harmonic transition-state theory on RPBE//rev-vdW-DF2 run on the reaction Cu(P(CH3)3)(Cp)* → Cu(cyclo[CCHCHCHCH])(P(CH3)3)* + H* on Cu(111) finished: log10 of the probability of reaction per surface impingement from the gas at 300 °C = -16.8
r²SCAN on HSE06 geometries run on bixbyite indium(III) oxide (Ia3̄, no. 206), Zn_In–N_O, charge +1, spin 1/2, on the In site with 6 O at a mean 2.19 Å, about C1 symmetry, nucleus: O with 4 In at 2.14 to 2.24 Å, 2.73 Å from the atom with the most spin finished: eQV_zz/h at the ¹⁷O nucleus = 1.66 MHz, spin density integrated over the atom's Voronoi cell = 0.036 electrons
r2SCAN meta-GGA run on aluminum nitride (AlN), As_N defect, net spin 2 μB at charge +2 and 1 μB at charge +1 (remark: the spin is unsure; such values missed their lab check) finished: emission FWHM at 0 K for electron capture in charge state +2 = 0.48 eV
r²SCAN-D4//ωB97X-D3(BJ) run on gaseous Co(acac)3, name: tris(acetylacetonato)cobalt (remark: not checked against measurements; this method's vertical and adiabatic electronic energies are in an impossible order, so at least one is poor) finished: vertical ionization energy = 7.03 eV, adiabatic ionization energy = 7.14 eV
HSE06 on r²SCAN geometries run on amorphous indium-gallium oxide (1:5 In:Ga), O atom (bonded to 3 Ga; 3.24 Å from the defect) at an O vacancy (charge 0; the missing O was bonded to 1 In and 2 Ga; nearest metals Ga at 1.5 Å, In at 1.8 Å, Ga at 2.3 Å, Ga at 3.2 Å and Ga at 3.4 Å) (remark: such values missed their lab check; a learned potential made the glass) finished: ¹⁷O C_Q = 4.93 MHz
TASK on r²SCAN+rVV10 geometries run on a shorted capacitor of wurtzite Al0.67Sc0.33N (0001) between Pt(111) electrodes, 8 cation planes thick, ordered alloy with zigzag chains of the rarer cation, fcc Pt strained to fit the film, abrupt single-domain model, with Al in place of the metal of the electrode's first plane at its top interface (remark: not checked against measurements; an electrode reconstructed) finished: change in mean electron barrier of both interfaces on polarization reversal (Pup − P_down) = -0.67 eV
DFT (PBEsol) run on tetragonal (P42/nmc) Hf0.5Zr0.5O2, clamped to the polar phase's (101) plane at +1% biaxial strain, in its own lowest orientation, one quasi-random Hf16Zr16O64 cell (remark: the same calculation in r2SCAN+rVV10 missed its lab check) finished: energy difference from the polar Pca2_1 film, E − E_film(Pca2_1) = 47.2 meV per formula unit
PW6B95-D3(BJ)//ωB97X-D3(BJ) run on reactant-side complex (gas-phase protolysis, IrF₆ + H₂O₂ → Ir(OOH)F₅ + HF), quartet (remark: not checked against measurements; strong spin-orbit coupling is left out) finished: ΔH(298 K) relative to separated reactants = -104.9 kJ mol⁻¹